Simulation summary

compound  space group  case  functional  remark  result
Pb4GeTe5(110) slab  I4, no. 79  slab thickness = 21.3 Å  DFT (PBEsol)  -  ionization potential 4.5 eV
ScIr2In  Fm-3m, no. 225  magnesium dopant on an indium site, 1 of 8 replaced  PET-MAD-S 1.6 (machine-learned potential)  -  substitution energy -0.5 eV
Cu3BiS4  I-42m, no. 121  neutral hydrogen interstitial, 32-atom supercell, elemental reference states  vdW-DF3-opt1  doubtful: it includes the strain energy of another functional's geometry  defect formation energy 0.1 eV
HfPd4Au4(001) slab  I4/mmm, no. 139  slab thickness = 7.8 Å  DFT (r2SCAN)  -  surface energy 1.7 J/m²
Pd5SnAs2  Immm, no. 71  -  hybrid DFT (HSE06)  -  calculated band gap 0.0 eV
Al2WO6  P-31m, no. 162  -  DFT (PBEsol)  -  energy of formation -2.7 eV per atom
Ca6Si2SO  C2/m  -  DFT (PBEsol)  -  hole mass (harmonic mean over directions) 0.199 m_e; shear modulus (Hill average) 23.11 GPa; Young's modulus (Hill average) 60.28 GPa; highest zone-centre vibration of the computed cell 347.2 cm⁻¹; Poisson's ratio (Hill average) 0.304; longitudinal speed of sound in a polycrystal 5.827 km/s
In5AlN4As2  P3m1, no. 156  -  BEEF-vdW  -  density of states within about 0.4 eV of the Fermi level 0.156 states/eV per atom
BaPbAl4S8  P422  -  hybrid DFT (HSE06)  -  density 3.440 g/cm³; mean distance to the nearest neighbour 2.390 Å; lattice constant a 7.611 Å; lattice constant c 5.909 Å; mean distance from Ba to its 8 nearest neighbours 3.257 Å; mean distance from Pb to its 8 nearest neighbours 3.176 Å
CuGeP2  -  (110) film, about 8 Å thick (on the ordered crystal's own axes), with Sb for the outermost P  DFT (PBEsol)  -  density of states within about 0.2 eV of the Fermi level 0.268 states/eV per atom
CaN6  Fddd  -  DFT (PBEsol)  -  calculated band gap 3.4 eV
Nb3Rh  Fm-3m, no. 225  -  DFT (r2SCAN)  -  lattice constant a 6.442 Å
MgVGe(100) slab  P4/nmm, no. 129  slab thickness = 5.7 Å  AM05  -  calculated band gap 0.0 eV
GeSi4C5  C2  neutral C-on-Si antisite (3-fold site), 40-atom cell  rev-vdW-DF2  -  calculated widest gap near the Fermi level 0.883 eV; calculated gap between filled and empty levels 0.883 eV
HfNi2Si2  I4/mmm  Pb substituting for Hf, 1 in 5  hybrid DFT (HSE06)  -  substitution energy 4.5 eV
Sr2SeBr2  R-3m, no. 166  2D slab, 2-layer-thick film  rVV10  -  calculated band gap 3.3 eV